Computed values

formula	space group	system	functional	remark	result
Bi₂MnPdO₆	No. 146	-	r2SCAN meta-GGA	-	Neel temperature 153 K; mean field temperature 202 K; Curie Weiss temperature -168 K; magnon bandwidth 24 meV; fastest magnon speed 15 km/s
TiNbIrPt	No. 47	-	r2SCAN meta-GGA	-	field gradient Vzz (Pt) -4.35 ×10²¹ V/m²; field gradient's asymmetry (Pt) 0.08
SnO(SeO₃)	No. 46	at 300 K	r2SCAN meta-GGA	-	lattice thermal conductivity within one 100 nm grain (a) 3.0 W/(m K); lattice thermal conductivity within one 100 nm grain (b) 1.2 W/(m K); lattice thermal conductivity within one 100 nm grain (c) 2.0 W/(m K)
Y₂AgAuS₄	No. 187	-	r²SCAN+rVV10	-	field gradient Vzz (Au) -48.3 ×10²¹ V/m²; field gradient's asymmetry (Au) 0.00
WMo3Te2Se6	P3m1	electrons	HSE06 with spin–orbit coupling	-	highest power factor over relaxation time (with a coefficient of at least 100 microvolt per K, 300 K) 7.2 ×10¹⁰ W/(m K² s); highest power factor over relaxation time (with a coefficient of at least 100 microvolt per K, 600 K) 28 ×10¹⁰ W/(m K² s)
K₂ScCrS₄	No. 10	-	r²SCAN with spin–orbit coupling	-	orbital moments (spins along [0.35 0 1], Cr) -0.018 μB; orbital moments (spins along b, Cr) -0.017 μB
YTiIr₂Al	No. 119	193Ir nuclear gamma resonance (NGR) spectrum	r2SCAN meta-GGA	-	quadrupole splitting (Ir) -5.00 mm/s; field gradient Vzz (Ir) -30.5 ×10²¹ V/m²; field gradient's asymmetry (Ir) 0.63
calcium titanium silicate	No. 15	Nb dopant on a Ti site	r²SCAN with HSE06 band edges	further charges may be stable	transition level below conduction band (+1/0) 0.71 eV
V₃Mn₂Ru	No. 123	-	r2SCAN meta-GGA	may be wrong, to judge by measurements	Curie temperature 2260 K; mean field temperature 3200 K; Curie Weiss temperature -4730 K; magnon bandwidth 962 meV
LuMn₂Ge₂	No. 139	-	r²SCAN with spin–orbit coupling	-	magnetic anisotropy constant 0.47 MJ/m³; magnetic anisotropy energy 0.13 meV per magnetic atom
Ta₃Fe₇NiPt	No. 156	-	r2SCAN meta-GGA	-	field gradient Vzz (Pt) -0.07 ×10²¹ V/m²; field gradient's asymmetry (Pt) 0.00
BaRuVO6	P312	-	r²SCAN with spin–orbit coupling	-	orbital moments (spins along [0.06 0 1], Ru) -0.013 μB; orbital moments (spins along [0.06 0 1], V) -0.003 μB; orbital moments (spins along [0.06 0 1], O) 0.004 μB; orbital moments (spins along [1 0 −0.05], Ru) -0.016 μB; orbital moments (spins along [1 0 −0.05], V) 0.002 μB; orbital moments (spins along [1 0 −0.05], O) 0.003 μB